Within GGA-PBEsol, orthorhombic Ca4MgTe5 (Immm) is found to have a bulk modulus K of 42 GPa. PdSi2 (Pnnm) was studied in GGA-PBEsol, where its mean density of states in a window of roughly ±0.2 eV centred on EF equals 0.309 states/eV per atom, its Hill shear modulus equals 55.78 GPa, its aggregate Young's modulus Y (VRH) equals 148.4 GPa, its Poisson's ratio (Voigt–Reuss–Hill average) equals 0.331, its longitudinal wave velocity of the polycrystalline aggregate equals 6.168 km/s and its polycrystalline shear wave velocity equals 3.104 km/s. cubic TiV4W (F-43m) was studied in HSEsol (remark: doubtful: the cell's symmetry or starting geometry may have kept it from a lower structure), where its mean density of states in a window of roughly ±0.2 eV centred on EF equals 1.237 states/eV per atom. Within r²SCAN, Zn2TeS (Pmc21) is found to have a frequency of the highest optical mode at Γ in the computed cell of 300.0 1/cm and a ΔH_mix relative to ZnS (P63mc) and ZnTe (P63mc) of 46.55 meV/atom.